First-principles data

## chalcopyrite-type CuPN₂, point defect Cl_N, 1-in-16 replacement
r2SCAN0 results
calculated largest Eg near the Fermi energy: 2.808 eV
calculated highest occupied to lowest unoccupied eigenvalue gap: 2.808 eV

## MgZr, (001) slab, ~10 Å slab cut parallel to {100} of the cubic parent structure, with Ag occupying the outermost Mg sites
r²SCAN results
electron work function: 3.47 eV

## GdFeO3-type lanthanum titanium trioxide, point defect F_O (5-fold site), 8.33% F-doped
HSE12s results
remark: doubtful: the cells may differ in a second way, such as a distortion that only some of them made, so their differences needn't come from the stated change
DOS near EF (about ±0.4 eV): 0.242 states/eV per atom

## InGa₂AlAs₄ (No. 38), neutral point defect V_Ga, vs. pure elements, 64 atoms/cell
SevenNet-l3i5 (machine-learned potential) results
formation enthalpy: 1.82 eV